With DFT (LDA), we obtain for a (10-10) slab of MgCdZnSe3 (space group P6_3mc, #186) (7.2 Å thick) a calculated minimum direct band gap of 1.808 eV.

Calculations on a (001) slab of Ge5Si (space group P2_1/m, #11) (hydrogen-terminated film, 9.7 Å thick) with DFT-r2SCAN yield a VBM depth below vacuum of 4.58 eV.

Calculations on S substituting for Se in a sheet of Sn2Te2Se (1 in 7) with DFT-r2SCAN yield a work function Φ of 4.93 eV.

With DFT-PBEsol, we obtain for NbAg (space group Pm-3m, #221) an atomic volume of 17.3 Å³ per atom.

With DFT-PBEsol, we obtain for neutral Va_Ti (site 3 of 4) in Ti4VAl2C3 (space group R3m, #160) (40-atom simulation cell) an electronic density of states near the Fermi level (within about 0.4 eV) of 0.410 states/eV per atom.

With r2SCAN+D3(BJ), we obtain for ordered Hf0.75Ti0.25S0.75Se1.25 (space group Pm, #6) a formation energy from the elements of -1.60 eV/atom.

With DFT-PBEsol, we obtain for Pt substituting for W in hexagonal WO3 (space group P6/mmm) (16.7% Pt) a total magnetic moment per cell of 2 μ_B and a maximum local spin moment of 0.493 μ_B.

Calculations on a (110) slab of Ti3Ir (space group Fm-3m, #225) (4.4 Å thick) with DFT-HSE06 (remark: doubtful: it includes the strain energy of another functional's geometry) yield a surface energy γ of 1.95 J/m2.